DFT results

Q: What does r2SCAN with HSE06 band edges give for a Nb substitutional on Ti (Nb_Ti) in Cu₂TiSe₃ [#12] (at the chemical potential limit most favorable to the defect) (remark: further charges may be stable)?
A: The E_f(q = -1, E_F = E_VBM) is 1.93 eV.

Q: What does r2SCAN with HSE06 band edges give for Mo on V's site in V2O3(SeO4)2 [C2/c] (in equilibrium with the phases into which the crystal would decompose)?
A: The E_f(q = +1, E_F = E_VBM) is -2.11 eV, the E_f(q = 0, E_F = E_VBM) is 0.80 eV and the E_f(q = -1, E_F = E_VBM) is 4.22 eV.

Task: estimate the r2SCAN with HSE06 band edges result for interstitial Zn in ZnV2O6 [Pbcn] (in the growth that favours it most).
Answer: E_f(q = +1, E_F = E_VBM) 0.28 eV

Task: estimate the r2SCAN with HSE06 band edges result for a W substitutional on Ta (W_Ta) in LiTaO₃ [#62] (at the chemical potential limit most favorable to the defect).
Answer: E_f(q = +1, E_F = E_VBM) -2.54 eV, E_f(q = 0, E_F = E_VBM) 0.84 eV and E_f(q = -1, E_F = E_VBM) 4.99 eV

Task: estimate the r2SCAN with HSE06 band edges result for a Li substitutional on Cd (Li_Cd) in Mg₆CdZnO₈ [#123] (at the chemical potential limit most favorable to the defect) (remark: Its formation energy is below zero at every Fermi level, so either the crystal takes up this defect in bulk, or a competing phase that would limit it isn't listed).
Answer: E_f(q = 0, E_F = E_VBM) -0.46 eV and E_f(q = -1, E_F = E_VBM) -0.42 eV

Q: What does r2SCAN with HSE06 band edges give for a Nb substitutional on Ti (Nb_Ti) in ZnTiF₆ [#148] (at the chemical potential limit most favorable to the defect) (remark: further charges may be stable)?
A: The E_f(q = +1, E_F = E_VBM) is -5.26 eV and the E_f(q = 0, E_F = E_VBM) is 0.26 eV.

Task: estimate the r2SCAN with HSE06 band edges result for a Be substitutional on Hf (Be_Hf) in polar orthorhombic HfO₂ [#29] (at the chemical potential limit most favorable to the defect) (remark: further charges may be stable).
Answer: E_f(q = 0, E_F = E_VBM) 4.16 eV and E_f(q = -2, E_F = E_VBM) 7.09 eV

Q: What does r2SCAN with HSE06 band edges give for a Mn dopant on an Y site in Y2(CN2)3 [R-3c] (in equilibrium with the phases into which the crystal would decompose)?
A: The E_f(q = +1, E_F = E_VBM) is 1.17 eV.

Q: What does r2SCAN with HSE06 band edges give for a Cl substitutional on O (Cl_O) in CuNb₃O₈ [#14] (4e site at (0.15, 0.07, 0.45), most favorable growth conditions for the defect) (remark: further charges may be stable)?
A: The E_f(q = +1, E_F = E_VBM) is 1.41 eV.

Q: What does r2SCAN with HSE06 band edges give for interstitial O in SnTe3O8 [Ia-3] (in the growth that favours it most)?
A: The E_f(q = +2, E_F = E_VBM) is -0.10 eV.

Task: estimate the r2SCAN with HSE06 band edges result for Pb on Bi's site in Bi2W2O9 [Pbcn] (in the growth that favours it most).
Answer: E_f(q = +1, E_F = E_VBM) 0.30 eV

Task: estimate the r2SCAN with HSE06 band edges result for Nb vacancy in Bi7Nb3O18 [P1] (site 1a at 0.43 0.96 0.41, in the growth that favours it most) (remark: further charges may be stable).
Answer: E_f(q = -1, E_F = E_VBM) 6.26 eV, E_f(q = -2, E_F = E_VBM) 7.69 eV, E_f(q = -3, E_F = E_VBM) 9.00 eV, E_f(q = -4, E_F = E_VBM) 10.23 eV and E_f(q = -5, E_F = E_VBM) 11.01 eV

Q: What does r2SCAN with HSE06 band edges give for a Cr substitutional on Sn (Cr_Sn) in Ti₃Sn₇O₂₀ [#65] (position 4l, fractional coordinates 0, 0.5, 0.1, optimal growth conditions for incorporating the defect)?
A: The E_f(q = +1, E_F = E_VBM) is -0.50 eV and the E_f(q = 0, E_F = E_VBM) is 0.72 eV.

Q: What does r2SCAN with HSE06 band edges give for a Mn substitutional on Cu (Mn_Cu) in NdCuS₂ [#14] (at the chemical potential limit most favorable to the defect)?
A: The E_f(q = +1, E_F = E_VBM) is -0.30 eV and the E_f(q = 0, E_F = E_VBM) is 1.48 eV.

Q: What does r2SCAN with HSE06 band edges give for a Hf vacancy (V_Hf) in Sr₄Hf₃SnO₁₂ [#2] (Wyckoff position 1b at (0, 0, 0.5), most favourable chemical potential limit for the defect)?
A: The E_f(q = +4, E_F = E_VBM) is 2.02 eV and the E_f(q = +2, E_F = E_VBM) is 4.29 eV.

Q: What does r2SCAN with HSE06 band edges give for a Mn substitutional on Ga (Mn_Ga) in ordered GaAs₀.₈₇₅P₀.₁₂₅ [#216] (16e site at (0.13, 0.13, 0.13), most favorable growth conditions for the defect) (remark: further charges may be stable)?
A: The E_f(q = 0, E_F = E_VBM) is 1.18 eV and the E_f(q = -1, E_F = E_VBM) is 1.45 eV.